Computed values

formula	space group	system	functional	remark	result
wurtzite BeO	-	boron replacing beryllium, N↑ − N↓ equivalent to 0 μB at q = +1 and 1 μB at q = 0	HSE06	one charge is never the lowest (negative U)	trap level Et − Ev (+/0) 8.08 eV; trap depth Ec − Et (+/0) 1.48 eV
F on As's site in free-standing monolayer arsenene (buckled honeycomb)	-	-	r2SCAN+rVV10	depends on the cell's size; the same atoms are lower as another defect; such values missed their lab check	trap level Et − Ev (+/0) -0.29 eV; trap depth Ec − Et (+/0) 2.21 eV; charge-state transition energy E(+1/0) on the absolute vacuum scale -5.96 eV
wurtzite AlN	-	zinc–hydrogen complex (Zn_Al–H_i), N↑ − N↓ equivalent to 1 μB at q = -1 and 0 μB at q = -2	HISS	one charge is never the lowest (negative U); the pair isn't bound at some charges; this method missed its lab check	trap level Et − Ev (−/2−) 3.27 eV; trap depth Ec − Et (−/2−) 3.35 eV
quartz (SiO2)	P3_221, No. 154	aluminum–carbon complex (Al_Si–C_Si), minimum-energy configuration at every charge state	r2SCAN	not checked against measurements	trap level Et − Ev (+/0) 0.03 eV; pressure coefficient of the energy separation from the VBM up to the (+1/0) level 8 meV/GPa; rate of change with pressure of EC − ET for the (+1/0) level 85 meV/GPa
bixbyite In2O3	Ia-3	Ge on In's site next to N on O's site, in its lowest form at each charge	HSE06	its two charges lie on unlike sites or axes; not checked against measurements	trap level Et − Ev (3+/0) 1.56 eV
cristobalite-like GeSe2	I-42d, No. 122	tungsten interstitial defect	DD-RSH-CAM	a lower state may be missing; spin-orbit coupling matters here, and is left out; less sure for a partly filled d or f shell; this method missed its lab check	trap level Et − Ev (3+/2+) 0.82 eV; trap depth Ec − Et (3+/2+) 2.03 eV; trap level Et − Ev (2+/+) 1.48 eV; trap depth Ec − Et (2+/+) 1.37 eV; trap level Et − Ev (−/3−) 2.11 eV; trap depth Ec − Et (−/3−) 0.74 eV
CaF2	Fm-3m	Y on Ca's site, net spin 1 μB at charge 0 and 0 μB at charge -1, in a metastable form at charge -1	DD-r2SCAN	one charge is never the lowest (negative U)	trap level Et − Ev (0/−) 12.17 eV; trap depth Ec − Et (0/−) 0.59 eV
wurtzite ZnO	-	phosphorus replacing oxygen, N↑ − N↓ equivalent to 1 μB at q = +4 and 0 μB at q = +3	DD-r2SCAN	it has rearranged away from the named sites; one charge is never the lowest (negative U); the same atoms are lower as another defect; an unsure charge correction	trap level Et − Ev (4+/3+) 1.37 eV; trap depth Ec − Et (4+/3+) 1.98 eV
cobalt interstitial in amorphous Zn2SiO4	-	averaged over the lowest-energy site in each cell	PBEsol on r2SCAN geometries	not checked against measurements; a learned potential made the glass; charge or spin leaves the guest in some cells	trap level Et − Ev (2+/0) 1.81 eV
monoclinic HfO2	P21/c	Lu on Hf's site next to a vacancy of O, on the O site with 3 Hf neighbours at a mean 2.08 Å, net spin 0 μB at charge -1 and 1 μB at charge -2	DD-r2SCAN	the pair isn't bound at some charges	trap level Et − Ev (−/2−) 6.10 eV; trap depth Ec − Et (−/2−) 0.48 eV
GaAlSb2	P-4m2	Pd on Al's site, an ordered alloy	HSE06	spin-orbit coupling matters here, and is left out; may be too deep; less sure for a partly filled d or f shell	trap level Et − Ev (0/−) 0.50 eV; trap depth Ec − Et (0/−) 0.60 eV
FeSi-type RuSi	P213	interstitial Ar	DD-RSH-CAM	an unsure finite-size correction; a lower state may be missing; spin-orbit coupling matters here, and is left out; the carriers may be the host's own; may be too deep; a less sure level; a level near a band edge may be too shallow; a charge may not be stable; this method missed its lab check	trap level Et − Ev (2+/+) 0.12 eV; trap depth Ec − Et (2+/+) 0.35 eV; trap level Et − Ev (+/0) 0.18 eV; trap depth Ec − Et (+/0) 0.29 eV
Aurivillius-phase SrBi2Ta2O9	Cmc21	Ir on Bi's site	r2SCAN with HSE06 band edges	spin-orbit coupling matters here, and is left out; less sure for a partly filled d or f shell; a charge may not be stable; the host's gap is unsure	trap level Et − Ev (3+/2+) 1.41 eV; trap depth Ec − Et (3+/2+) 2.36 eV; trap level Et − Ev (2+/+) 1.64 eV; trap depth Ec − Et (2+/+) 2.13 eV; trap level Et − Ev (0/−) 3.13 eV; trap depth Ec − Et (0/−) 0.63 eV
free-standing 2H-MoS2 monolayer containing Al_Mo beside V_S	-	-	r2SCAN+rVV10	such values missed their lab check	trap level Et − Ev (−/2−) 2.18 eV; trap depth Ec − Et (−/2−) -0.41 eV; charge-state transition energy E(-1/-2) on the absolute vacuum scale -3.98 eV
3C-GaP	-	phosphorus self-interstitial, N↑ − N↓ equivalent to 0 μB at q = +1 and 1 μB at q = 0, higher-lying local minimum at q = 0	r2SCAN	this method missed its lab check	trap level Et − Ev (+/0) 1.34 eV; trap depth Ec − Et (+/0) 0.51 eV
ordered In0.5Al0.5P	P-4m2, No. 115	rhodium replacing indium	r2SCAN with HSE06 band edges	less sure for a partly filled d or f shell; a charge may not be stable	trap level Et − Ev (2+/+) 0.16 eV; trap depth Ec − Et (2+/+) 2.10 eV
substitutional defect Br_Se in an unsupported InSe sheet one monolayer thick	-	-	r2SCAN+rVV10 + spin-orbit coupling	such values missed their lab check	trap level Et − Ev (+/−) 1.68 eV; trap depth Ec − Et (+/−) 0.37 eV; charge-state transition energy E(+1/-1) on the absolute vacuum scale -4.56 eV
tetragonal SrTiO3	I4/mcm, No. 140	titanium monovacancy, N↑ − N↓ equivalent to 1 μB at q = -3 and 0 μB at q = -4	HSE06	one charge is never the lowest (negative U); depends on the cell's size; the host itself traps this carrier about as well; may include a distortion of the host itself	trap level Et − Ev (3−/4−) 0.56 eV; trap depth Ec − Et (3−/4−) 2.80 eV
alpha-Al2O3	R-3c, No. 167	nickel interstitial defect, N↑ − N↓ equivalent to 1 μB at q = -1 and 0 μB at q = -2	HSE06	one charge is never the lowest (negative U)	trap level Et − Ev (−/2−) 6.80 eV; trap depth Ec − Et (−/2−) 1.32 eV
β-Si3N4	-	phosphorus–oxygen complex (P_Si–O_i), N↑ − N↓ equivalent to 1 μB at q = -2 and 0 μB at q = -3, higher-lying local minimum at q = -3	HISS	one charge is never the lowest (negative U); this method missed its lab check	trap level Et − Ev (2−/3−) 5.38 eV; trap depth Ec − Et (2−/3−) 1.24 eV
Y3Al5O12 garnet	-	iridium replacing aluminum, site 16a, first coordination shell 6 × O, average site–O distance 1.92 Å	r2SCAN with HSE06 band edges	spin-orbit coupling matters here, and is left out; less sure for a partly filled d or f shell; the carriers may be the host's own; a charge may not be stable; the host's gap may be too narrow	trap level Et − Ev (0/2−) 5.75 eV; trap depth Ec − Et (0/2−) 0.50 eV
rhombohedral BaTiO3	-	nitrogen interstitial defect	DD-RSH-CAM	a lower state may be missing; a charge may not be stable; this method missed its lab check	trap level Et − Ev (2+/+) 2.65 eV; trap depth Ec − Et (2+/+) 2.54 eV; trap level Et − Ev (+/0) 2.66 eV; trap depth Ec − Et (+/0) 2.54 eV
zinc-blende GaAs	F-43m, No. 216	ruthenium interstitial defect, N↑ − N↓ equivalent to 1 μB at q = +1 and 2 μB at q = 0	DD-r2SCAN	-	trap level Et − Ev (+/0) 0.51 eV; trap depth Ec − Et (+/0) 0.84 eV
wurtzite GaN	P6_3mc, No. 186	beryllium–vacancy complex (Be_Ga–V_Ga), N↑ − N↓ equivalent to 2 μB at q = 0 and 3 μB at q = -1	HISS	the same atoms are lower as another defect; may be a broken-symmetry spin state; the spin is unsure; this method missed its lab check	trap level Et − Ev (0/−) 1.57 eV; trap depth Ec − Et (0/−) 2.49 eV
diamond cubic Si	Fd-3m	Sb on Si's site next to Te on Si's site, net spin 1 μB at charge +2 and 0 μB at charge +1	HISS	it has rearranged away from the named sites; the pair isn't bound at some charges; this method missed its lab check	trap level Et − Ev (2+/+) 0.46 eV; trap depth Ec − Et (2+/+) 0.96 eV
4H-SiC	-	phosphorus–sulfur complex (P_Si–S_C), minimum-energy configuration at every charge state	HSE06	the pair may not be bound; not checked against measurements	trap level Et − Ev (2+/+) 1.34 eV; pressure coefficient of the energy separation from the VBM up to the (+2/+1) level 6 meV/GPa; rate of change with pressure of EC − ET for the (+2/+1) level -3 meV/GPa
rutile GeO2	P4_2/mnm, No. 136	selenium replacing oxygen	r2SCAN with HSE06 band edges	the host's gap may be too narrow	trap level Et − Ev (+/0) 1.87 eV; trap depth Ec − Et (+/0) 1.88 eV
Zn4SeS3	P-43m	Ag on Zn's site, an ordered alloy	r2SCAN with HSE06 band edges + a polaron self-interaction correction	less sure for a partly filled d or f shell; the host's gap may be too narrow; this method missed its lab check	trap level Et − Ev (0/−) 0.93 eV; trap depth Ec − Et (0/−) 2.11 eV
cubic Y2O3	Ia-3, No. 206	aluminum–zirconium complex (Al_Y–Zr_Y), minimum-energy configuration at every charge state	r2SCAN	its two charges lie on unlike sites or axes; not checked against measurements	trap level Et − Ev (2+/+) 0.09 eV; pressure coefficient of the energy separation from the VBM up to the (+2/+1) level 16 meV/GPa; rate of change with pressure of EC − ET for the (+2/+1) level 11 meV/GPa
hafnon (HfSiO4)	-	selenium replacing oxygen	r2SCAN with HSE06 band edges	the host's gap may be too narrow; the carriers probably lie mostly on the host's atoms	trap level Et − Ev (0/2−) 5.82 eV; trap depth Ec − Et (0/2−) 1.42 eV
yttrium aluminum nitride (YAl3N4)	Cm, No. 8	silver replacing aluminum, ordered alloy, Wyckoff position 2a, coordinated by 4 N at an average distance of 1.96 Å	HSE06	less sure for a partly filled d or f shell; the carriers may be the host's own; a charge may not be stable; the host's gap may be too narrow	trap level Et − Ev (4+/3+) 0.47 eV; trap depth Ec − Et (4+/3+) 3.26 eV
Mo-site Re next to a Se-site O in an unsupported 2H-MoSe2 monolayer	-	-	r2SCAN+rVV10 + spin-orbit coupling	such values missed their lab check	trap level Et − Ev (+/0) 0.85 eV; trap depth Ec − Et (+/0) 0.61 eV; charge-state transition energy E(+1/0) on the absolute vacuum scale -4.63 eV; trap level Et − Ev (0/−) 1.67 eV; trap depth Ec − Et (0/−) -0.21 eV; charge-state transition energy E(0/-1) on the absolute vacuum scale -3.81 eV